ωB97M-V//ωB97X-D3(BJ) gives the gas-phase dissociation Co(acac)(CO)⁻ → Co(acac)⁻ + CO (acac: acetylacetonato) (remark: not checked against measurements; the double hybrid and the other functionals disagree; spin-contaminated) a D(0 K) of 1.85 eV.
ωB97M-V//ωB97X-D3(BJ) gives the gas-phase dissociation Zr(OMe)4(OMe2)⁺ → Zr(OMe)3(OMe2)⁺ + OCH3 (remark: not checked against measurements) a D(0 K) of 0.96 eV.
ωB97M-V//ωB97X-D3(BJ) predicts that the gas-phase dissociation PdCp2⁻ (rearranged) → PdCp⁻ (rearranged) + Cp (remark: not checked against measurements) has a D(0 K) of 2.53 eV.
ωB97M-V//ωB97X-D3(BJ) gives the gas-phase dissociation In(OH)(Me-amd)2⁻ (rearranged) → In(Me-amd)2⁻ + OH (Me-amd: N,N'-dimethylacetamidinato) (remark: not checked against measurements) a D(0 K) of 2.61 eV.
ωB97M-V//ωB97X-D3(BJ) predicts that the gas-phase dissociation Pt(CO)2(NMe3)⁺ → Pt(CO)(NMe3) + CO⁺ (remark: not checked against measurements) has a D(0 K) of 7.80 eV.
ωB97M-V//ωB97X-D3(BJ) predicts that the gas-phase dissociation Ti(OMe)4(SMe2)⁺ → Ti(OMe)3(SMe2)⁺ + OCH3 (remark: not checked against measurements) has a D(0 K) of 1.21 eV.
ωB97M-V//ωB97X-D3(BJ) predicts that the gas-phase dissociation PdCl2(cod)⁻ (rearranged) → PdCl(cod)⁻ (rearranged) + Cl (cod: 1,5-cyclooctadiene) (remark: not checked against measurements) has a D(0 K) of 3.07 eV.
ωB97M-V//ωB97X-D3(BJ) gives the gas-phase dissociation of the loosely bound Fe(CO)4(N2)⁻ complex into Fe(CO)4⁻ and N2 (remark: not checked against measurements; the double hybrid and the other functionals disagree) a D(0 K) of 0.06 eV.
ωB97M-V//ωB97X-D3(BJ) predicts that the gas-phase dissociation VHEt3⁻ → VEt3⁻ (rearranged) + H (remark: not checked against measurements) has a D(0 K) of 2.98 eV.
ωB97M-V//ωB97X-D3(BJ) predicts that the gas-phase dissociation AlMe2(hmds)⁻ → AlMe(hmds) + CH3⁻ (hmds: bis(trimethylsilyl)amido) (remark: not checked against measurements; the ion is at best metastable) has a D(0 K) of 3.50 eV.
ωB97M-V//ωB97X-D3(BJ) gives the reaction Co(CF3)(CO)3⁺(g) → Co(CO)3(g) + CF3⁺(g) (remark: not checked against measurements; the double hybrid and the other functionals disagree) a D(0 K) of 3.36 eV.
ωB97M-V//ωB97X-D3(BJ) predicts that the gas-phase dissociation CoCp(CO)(py)⁻ → CoCp(CO)⁻ + pyridine (py: pyridine) (remark: not checked against measurements; spin-contaminated) has a D(0 K) of 0.38 eV.
ωB97M-V//ωB97X-D3(BJ) predicts that the gas-phase dissociation Se(NEt2)(OH)⁻ → Se(OH)⁻ + NEt2 (remark: not checked against measurements) has a D(0 K) of 0.71 eV.
ωB97M-V//ωB97X-D3(BJ) predicts that the gas-phase dissociation Cr(C2H4)(CO)5⁺ → Cr(C2H4)(CO)4⁺ + CO (remark: not checked against measurements; far from the other functionals; the double hybrid and the other functionals disagree; a ground state's spin is unsure) has a D(0 K) of 1.09 eV.
ωB97M-V//ωB97X-D3(BJ) predicts that the gas-phase dissociation SeMe(OtBu)⁻ → Se(OtBu)⁻ + CH3 (remark: not checked against measurements) has a D(0 K) of 1.09 eV.
ωB97M-V//ωB97X-D3(BJ) predicts that the gas-phase dissociation SiCl3(hmds)⁺ → SiCl3⁺ + hmds (hmds: bis(trimethylsilyl)amido) (remark: not checked against measurements) has a D(0 K) of 3.89 eV.
ωB97M-V//ωB97X-D3(BJ) gives the gas-phase dissociation MgCp(NHtBu)⁺ → Mg(NHtBu) + Cp⁺ (remark: not checked against measurements) a D(0 K) of 4.81 eV.
ωB97M-V//ωB97X-D3(BJ) predicts that the gas-phase dissociation Mo(vtms)(CO)5⁻ (in loosely held pieces) → Mo(CO)5⁻ + SiMe3(vinyl) (vtms: vinyltrimethylsilane) (remark: not checked against measurements) has a D(0 K) of 0.21 eV.
ωB97M-V//ωB97X-D3(BJ) predicts that the gas-phase dissociation BMe2(NC4H8)⁺ → BMe(NC4H8)⁺ + CH3 (ligand: pyrrolidino) (remark: not checked against measurements) has a D(0 K) of 1.67 eV.
ωB97M-V//ωB97X-D3(BJ) predicts that the gas-phase dissociation As(NH2)(NHtBu)2⁺ → As(NHtBu)2⁺ + NH2 (remark: not checked against measurements) has a D(0 K) of 1.16 eV.
ωB97M-V//ωB97X-D3(BJ) predicts that the gas-phase dissociation MnCp(CO)(NH3)⁺ → MnCp(CO) + NH3⁺ (remark: not checked against measurements; a ground state's spin is unsure) has a D(0 K) of 5.38 eV.
ωB97M-V//ωB97X-D3(BJ) gives the gas-phase dissociation Co(NH2)(iPr-amd)⁺ → Co(NH2) + iPr-amd⁺ (rearranged) (iPr-amd: N,N'-diisopropylacetamidinato) (remark: not checked against measurements; a ground state's spin is unsure; spin-contaminated) a D(0 K) of 2.27 eV.
ωB97M-V//ωB97X-D3(BJ) gives the gas-phase dissociation TaO(OH)(OtBu)2⁻ (in loosely held pieces) → TaO(OtBu)2⁻ + OH (remark: not checked against measurements; the ion is at best metastable) a D(0 K) of 4.40 eV.
ωB97M-V//ωB97X-D3(BJ) predicts that the gas-phase dissociation Pt(OH)(acac)⁺ → Pt(OH) + acac⁺ (rearranged) (acac: acetylacetonato) (remark: not checked against measurements) has a D(0 K) of 3.83 eV.
ωB97M-V//ωB97X-D3(BJ) predicts that the gas-phase dissociation of the loosely bound CoCl2(AsH3)⁻ complex into CoCl(AsH3)⁻ and Cl (remark: not checked against measurements; a ground state's spin is unsure; spin-contaminated) has a D(0 K) of 5.24 eV.
ωB97M-V//ωB97X-D3(BJ) predicts that the gas-phase dissociation dmap⁺ (rearranged) → (CH3)2NCH2CHO⁺ + CH3 (parent molecule: 1-dimethylamino-2-propoxyl radical) (remark: not checked against measurements) has a D(0 K) of 4.00 eV.
ωB97M-V//ωB97X-D3(BJ) predicts that the gas-phase dissociation TePhCl⁺ → TeCl + Ph⁺ (remark: not checked against measurements) has a D(0 K) of 2.82 eV.
ωB97M-V//ωB97X-D3(BJ) predicts that the gas-phase dissociation NbCl4(OiPr)⁺ → NbCl3(OiPr) + Cl⁺ (remark: not checked against measurements; the ion is at best metastable) has a D(0 K) of 6.52 eV.
ωB97M-V//ωB97X-D3(BJ) predicts that the gas-phase dissociation GaCl2(SMe)⁺ → GaCl2 + SMe⁺ (rearranged) (remark: not checked against measurements) has a D(0 K) of 1.71 eV.
ωB97M-V//ωB97X-D3(BJ) gives the gas-phase dissociation Ti(tBu)(OMe)3⁺ → Ti(tBu)(OMe)2 + OCH3⁺ (rearranged) (remark: not checked against measurements) a D(0 K) of 4.43 eV.
ωB97M-V//ωB97X-D3(BJ) predicts that the gas-phase dissociation Mg(tBu)2⁻ → Mg(tBu)⁻ + tBu (remark: not checked against measurements) has a D(0 K) of 1.30 eV.
ωB97M-V//ωB97X-D3(BJ) gives the gas-phase dissociation Zr(NHMe)(NMe2)3⁺ → Zr(NMe2)3 + NHMe⁺ (rearranged) (remark: not checked against measurements) a D(0 K) of 3.14 eV.